Computed values

crystal  case  method  remark  electric quadrupole coupling constant C_Q of the O-17 nucleus [MHz]
a-In-Ga-O (cation ratio In:Ga = 3:1)  O atom (bonded to 3 In and 1 Ga; 2.85 Å from the defect) at an O vacancy (charge +2; the missing O was bonded to 4 In; nearest metals In at 2.5 Å, In at 2.6 Å, In at 2.7 Å, In at 2.8 Å and Ga at 2.9 Å)  LAK on r2SCAN geometries  such values missed their lab check; a learned potential made the glass; the sign means little, as η is near 1  2.71